Simulation summary

## PhEt overlayer on Mo(110), 1.75 nm² cell, PhEt: ethylbenzene
r²SCAN+rVV10//rev-vdW-DF2 results
remark: not checked against measurements
mean energy of adsorption per adsorbed species at 0.6 nm⁻² (more negative = stronger binding, zero = unbound): -3.02 eV
mean energy of adsorption per adsorbed species at 1.1 nm⁻² (more negative = stronger binding, zero = unbound): -2.98 eV
mean energy of adsorption per adsorbed species at 1.7 nm⁻² (more negative = stronger binding, zero = unbound): -2.92 eV
mean energy of adsorption per adsorbed species at 2.3 nm⁻² (more negative = stronger binding, zero = unbound): -2.79 eV

## CH3 adsorbed on Ru(10-11), surface cell area 0.93 nm²
r²SCAN+rVV10//rev-vdW-DF2 results
mean energy of adsorption per adsorbed species at 10.8 nm⁻² (more negative = stronger binding, zero = unbound): -1.82 eV

## CH3 adsorbed on Rh(111), surface cell area 1.01 nm²
r²SCAN+rVV10//rev-vdW-DF2 results
remark: at best metastable in rev-vdW-DF2; a forced packing, past saturation; the slab's lower magnetic state isn't used
mean energy of adsorption per adsorbed species at 12.9 nm⁻² (more negative = stronger binding, zero = unbound): -1.02 eV

## layer of adsorbed CO on Si/Ti-terminated C54-phase TiSi2(131) (lattice parameters a < b < c), surface cell area 1.11 nm²
RPBE//rev-vdW-DF2 results
remark: not checked against measurements
mean energy of adsorption per adsorbed species at 0.9 nm⁻² (more negative = stronger binding, zero = unbound): -1.23 eV
mean energy of adsorption per adsorbed species at 3.6 nm⁻² (more negative = stronger binding, zero = unbound): -0.94 eV
mean energy of adsorption per adsorbed species at 5.4 nm⁻² (more negative = stronger binding, zero = unbound): -0.91 eV
mean energy of adsorption per adsorbed species at 7.2 nm⁻² (more negative = stronger binding, zero = unbound): -0.85 eV
mean energy of adsorption per adsorbed species at 9.0 nm⁻² (more negative = stronger binding, zero = unbound): -0.72 eV
mean energy of adsorption per adsorbed species at 10.9 nm⁻² (more negative = stronger binding, zero = unbound): -0.57 eV

## CH2CHCHCH2 adsorbed on Ir(111), surface cell area 1.03 nm²
optB88-vdW//rev-vdW-DF2 results
mean energy of adsorption per adsorbed species at 1.0 nm⁻² (more negative = stronger binding, zero = unbound): -2.30 eV
mean energy of adsorption per adsorbed species at 1.9 nm⁻² (more negative = stronger binding, zero = unbound): -2.21 eV
mean energy of adsorption per adsorbed species at 2.9 nm⁻² (more negative = stronger binding, zero = unbound): -2.14 eV
mean energy of adsorption per adsorbed species at 3.9 nm⁻² (more negative = stronger binding, zero = unbound): -1.81 eV

## adlayer of CH3 on silicon-terminated RhSi (011) of MnP prototype (lattice constants b < a < c), surface cell area 1.58 nm²
rev-vdW-DF2 results
remark: not checked against measurements; the surface itself rearranges; at best metastable in rev-vdW-DF2; a forced packing, past saturation
mean energy of adsorption per adsorbed species at 12.6 nm⁻² (more negative = stronger binding, zero = unbound): -1.42 eV

## an adlayer of CO on Al-terminated RuAl(100), 1.07 nm² cell
optB88-vdW//rev-vdW-DF2 results
remark: not checked against measurements
mean energy of adsorption per adsorbed species at 0.9 nm⁻² (more negative = stronger binding, zero = unbound): -0.87 eV
mean energy of adsorption per adsorbed species at 5.6 nm⁻² (more negative = stronger binding, zero = unbound): -0.89 eV
mean energy of adsorption per adsorbed species at 7.4 nm⁻² (more negative = stronger binding, zero = unbound): -0.90 eV
mean energy of adsorption per adsorbed species at 11.2 nm⁻² (more negative = stronger binding, zero = unbound): -0.87 eV
mean energy of adsorption per adsorbed species at 13.0 nm⁻² (more negative = stronger binding, zero = unbound): -0.73 eV
mean energy of adsorption per adsorbed species at 14.9 nm⁻² (more negative = stronger binding, zero = unbound): -0.57 eV

## NO(ads) layer on ScSi(010) (Sc/Si-term., c < a < b), surface cell area 1.16 nm²
optB88-vdW//rev-vdW-DF2 results
remark: not checked against measurements; the surface itself rearranges; at best metastable in rev-vdW-DF2; the program warned about an electronic state
mean energy of adsorption per adsorbed species at 6.9 nm⁻² (more negative = stronger binding, zero = unbound): -3.59 eV